Simulation summary

AlPdAg$_2$ (space group P3m1), at 2.5 GPa by rev-vdW-DF2 (remark: doubtful) -> mean Fermi velocity 7.542 10⁵ m/s
CoRuSi$_4$ (space group P4/mmm) by r²SCAN (remark: doubtful: it includes the strain energy of another functional's geometry) -> formation energy -0.34 eV per atom
TiZrLaKO$_6$ (space group P2/m) by PET-OMat-S (machine-learned potential) -> volume 13.3 Å³ per atom
AuAl$_2$Ag (space group Cmmm) by LDA -> density 9.075 g/cm³, mean distance to the nearest neighbour 2.625 Å, lattice constant a 2.852 Å, lattice constant b 5.209 Å, lattice constant c 8.837 Å, mean distance from the Al site to its 10 nearest neighbours 2.810 Å
Ga$_6$SbBi$_5$ (space group Cm) by BLYP (remark: doubtful) -> density of states within about 0.4 eV of the Fermi level 0.166 states/eV per atom
CdNa$_2$Se$_2$O$_6$ (space group R$\bar{3}$m) by LDA -> hole mass (harmonic mean over directions) 4.356 m_e
ScLaTiAlO6 (space group R3) by SevenNet-l3i5 (machine-learned potential) -> shear modulus (Hill average) 64.60 GPa, Young's modulus (Hill average) 170.9 GPa, elastic constant C11 278.9 GPa, elastic constant C12 141.5 GPa, elastic constant C13 98.25 GPa, elastic constant C33 228.3 GPa
SnCdSSe (space group Amm2), at 6 GPa by PBEsol -> density of states within about 0.2 eV of the Fermi level 0.204 states/eV per atom, mean Fermi velocity 5.892 10⁵ m/s